First-principles data

[DFT-PBEsol] α-cristobalite SiO2(101) with 4.9 single silanols per nm², band of the O-H stretch of hydrogen-bonded OH bonded to Si (one mode per cell) at the reacting site after the step O-H* + Hf(NEt2)4 → O-Hf(NEt2)3* + HNEt2, 1.6 nm² cell (remark: such values missed their lab check in r2SCAN+rVV10; the product may have lower forms): ν̃_harm = 2027 cm^-1